First-principles data

elpasolite Cs2NaUCl6 was studied in r2SCAN+U, where its modulus of elasticity in shear equals 10.9 GPa, its elastic modulus equals 27.7 GPa, its Poisson's ratio ν equals 0.27, its density ρ equals 3.72 g/cm^3, its B equals 20.2 GPa and its universal elastic anisotropy (AU) equals 0.53.
Within r²SCAN, Zr6CO (space group R32) is found to have a shortest Zr–C bond length of 2.27 Å and a shortest Zr–O bond length of 2.27 Å.
Within r²SCAN, tetragonal Sc2TiAl (space group P4/mmm, No. 123) is found to have an interband part of Im ε(ω) at a photon energy of 0.5 eV of 32, an interband part of Im ε(ω) at a photon energy of 0.75 eV of 32, an interband part of Im ε(ω) at a photon energy of 1 eV of 35, an interband part of Im ε(ω) at a photon energy of 1.25 eV of 32, an interband part of Im ε(ω) at a photon energy of 1.5 eV of 31 and an interband part of Im ε(ω) at a photon energy of 2 eV of 17.
Mg2Pd5Si (space group Pbam) was studied in r²SCAN, where its CIE L* equals 83, its CIELAB a* equals 2, its b* coordinate in CIELAB colour space equals 4 and its C* equals 4.
Ca2ZrMoO6 (space group P21/c) was studied in r2SCAN+U, where its average Bader volume of Ca equals 11.7 Å3, its average Bader volume of Zr equals 9.9 Å3, its average Bader volume of Mo equals 10.5 Å3 and its average Bader volume of O equals 13.5 Å3.
Within r²SCAN, rhombohedral LaBiO3 (space group R-3, No. 148) is found to have a B of 46.1 GPa.
Within r2SCAN+rVV10, monoclinic C14H10N2 (space group P2_1/c, No. 14) is found to have a mean Bader charge on carbon atoms of 0.09 e, a mean Bader charge on hydrogen atoms of 0.14 e and a mean Bader charge on nitrogen atoms of -1.33 e.
orthorhombic La3NiAl4 (space group Pmmn, No. 59) was studied in r²SCAN, where its bare Drude plasma energy equals 2.50 eV, its lowest unscreened intraband plasma energy over electric-field directions equals 2.21 eV, its lowest-energy plasmon equals 12.37 eV, its plasmonic figure of merit −ε′/ε″ at 633 nm equals 0.06, its solar absorptance αs (opaque) equals 42 % and its light transmittance τv of a 10 nm layer equals 22 %.